{"formula": "hydroxylated α-cristobalite SiO2(101) (single silanols, 4.9 OH/nm²)", "case": "band of the O-H stretch of weakly hydrogen-bonded OH bonded to Si (the lower in wavenumber of 2 such; one mode per cell) at the reacting site before the step O-H* + SiH3(NiPr2) → O-SiH3* + HNiPr2, 1.6 nm² surface cell", "xc": "DFT (PBEsol)", "remark": "not checked against measurements; rough, from few k-points", "absolute IR intensity A per cell (E ∥ surface, both directions summed) [km/mol]": 540}
{"formula": "(001)-oriented ferroelectric Hf0.5Zr0.5O2 film (Pca2_1) sandwiched between short-circuited ZrN(001) electrodes", "case": "8 cation monolayers, chemically ordered, rocksalt ZrN epitaxially strained to the ferroelectric, atomically sharp interfaces, monodomain, P referenced to the Fm-3m fluorite phase", "xc": "PBEsol on r2SCAN+rVV10 geometries", "remark": "the same calculation in r2SCAN+rVV10 missed its lab check; includes any change in the interface's bonding", "switching-induced shift of the electron injection barrier (P away from minus toward the electrode) [eV]": 0.05}
{"formula": "reconstructed clean β-Si3N4(0001) surface after adsorption of 4.0 H/nm²", "case": "1.50 nm² supercell", "xc": "r2SCAN+rVV10", "initial mean Bader charge of surface N later bonded to 1 added H [e]": -2.25, "Q_Bader (mean, after modification) of surface N bonded to 1 added H [e]": -1.97, "mean N–Si back-bond length before modification, for back bonds that stay intact, surface N bonded to 1 of the added H [Å]": 1.652, "d_bb(N–Si), mean over intact back bonds, after modification, surface N bonded to 1 added H [Å]": 1.755}
{"formula": "S substituting for Al at the coincidence interface of Al-terminated θ-CuAl2(001) with Ta-terminated WC-type TaN(0001)", "case": "most stable site, one solute atom per 1.08 nm², matched at 3:15 surface cells, rotated by 15°, TaN strained by 0.1% and -3.7%", "xc": "r2SCAN meta-GGA", "remark": "an idealized interface, with no sites tried inside the TaN", "minimum S-Ta distance from the solute [Å]": 2.42, "minimum S-Al distance from the solute [Å]": 2.89, "minimum S-N distance from the solute [Å]": 3.23, "S solute Voronoi volume [Å3]": 17.4}
{"formula": "Na substituting for W in amorphous WSi2", "case": "averaged over the different sites", "xc": "r2SCAN meta-GGA", "remark": "not checked against measurements; a learned potential made the glass; the glass settled further at some sites", "E_f of the substitutional defect relative to bulk Na and bulk W [eV]": 2.03}
{"formula": "Sn on Zn's site with added H near the interface of amorphous Al2O3 on ZnO(11-20)", "case": "2.3 Å into the ZnO from interface 1", "xc": "HSE06 hybrid DFT", "remark": "one site in one model; this method missed its lab check", "isotropic 119Sn hyperfine parameter at the most spin-polarized atom in charge state +2 [MHz]": -14985.4}
{"formula": "hexagonal lanthanum sesquioxide", "case": "substitutional Si on the La site neighboring substitutional Hf on the La site (Si_{La}–Hf_{La}), charge +2, at a 4-fold site of O, C1 but nearly Cs symmetry, atom: the defect's Si, with 4 O as neighbours", "xc": "r2SCAN meta-GGA", "largest principal self-force constant with all other atoms frozen [eV/Å²]": 45.4, "middle eigenvalue of the on-site force-constant matrix with all other atoms held fixed [eV/Å²]": 40.2, "on-site force constant along the softest direction (all other atoms fixed) [eV/Å²]": 33.2}
{"formula": "gaseous Sc(iPr)2", "case": "name: diisopropylscandium", "xc": "ωB97M-V//ωB97X-D3(BJ)", "remark": "not checked against measurements", "adiabatic electron affinity (anion optimises to a rearranged structure) [eV]": 0.76}
{"formula": "hydroxylated monoclinic ZrO2(001), with 7.5 bridging OH per nm²", "case": "N atom (in C7H11HfN; bonded to 2 C and Hf, and to Zr of the surface) of the adsorbed product of the step O-H* + O-Hf(C5H5)(NMe2)2* → (O)2Hf(C5H5)(NMe2)* + HNMe2 (earlier: HfCp(NMe2)3 binds at O-H and loses NMe2 as HNMe2), coverage 0.93 per nm²", "xc": "HSE06 ΔSCF on r2SCAN+rVV10 geometries", "remark": "its lab check passed, but had no case like this; the product may have lower forms", "N 1s core-level binding energy (CLBE, from the surface's pre-adsorption vacuum level, aligned to one measured peak) [eV]": 402.95}
{"formula": "amorphous ternary oxide containing indium and gallium in a mole ratio of 1 to 1", "case": "In atom (bonded to 6 O; 3.47 Å from the defect) at an O vacancy holding one H (charge -1; as H on metal; the missing O was bonded to 2 In and 1 Ga; nearest metals Ga at 1.9 Å, In at 2.3 Å, In at 2.5 Å, In at 3.6 Å and Ga at 3.7 Å)", "xc": "r2SCAN meta-GGA", "remark": "not checked against measurements; a learned potential made the glass; it may ionize in a larger cell; metals trap two of the electrons, and in HSE06 such forms are almost never as stable as charge +1; without the cell's charged background, about 0.2 eV higher per unit of positive charge; with the core hole its sign may differ", "initial-state chemical shift of the In 1s binding energy from its mean in the defect-free film [eV]": 0.30, "ΔE_B(In 1s, initial state) with respect to the same site in the defect-free cell [eV]": 0.08}
{"formula": "As_W defect in a free-standing 2H-WS2 monolayer", "xc": "dielectric-dependent range-separated hybrid r2SCAN", "remark": "such values missed their lab check", "(+/0) CTL above the VBM [eV]": 0.48, "donor ionization energy (+/0) [eV]": 2.45, "Fermi-level position of the +1/0 charge-state transition, with the vacuum level as zero [eV]": -5.95, "acceptor ionization energy (0/-) [eV]": 1.55, "(0/-) CTL below the CBM [eV]": 1.38, "Fermi-level position of the 0/-1 charge-state transition, with the vacuum level as zero [eV]": -4.88}
{"formula": "rhodium monosilicide (RhSi)", "sg": "#62", "case": "substitutional Ge on the Si site (Ge_{Si}), chemical potentials bounded by the elemental phases or spontaneous vacancy formation, competing compounds not considered", "xc": "PBEsol on r2SCAN geometries", "remark": "not checked against measurements", "solution energy of Ge under Rh-rich conditions, relative to bulk Ge [eV]": -1.10, "solution energy of Ge under Si-rich conditions, relative to bulk Ge [eV]": 0.67}